compound, system, method, remark, transition-state energy referenced to the vapour-phase reactant [eV]
reaction HCOOH* → HCO* + OH* on Rh(211) precovered with 1.7 (EtCp) per nm², periodic surface cell of 1.78 square nanometres, optB88-vdW//rev-vdW-DF2, the same calculation in rev-vdW-DF2 missed its lab check on clean surfaces' barriers; any barrier to entering the layer is left out, -0.49